DFT results

otherwise H-terminated Si(110), reaction Si2H6(g) → SiH3* + SiH3* (dissociative adsorption) at two bonded surface atoms (bare Si and bare Si), 1.25 nm² surface cell
functional: r2SCAN+rVV10
product r(Si–Si), min of 2 new bonds: 2.36 Å
product Si-Si bond distance (longer of the two bonds formed): 2.36 Å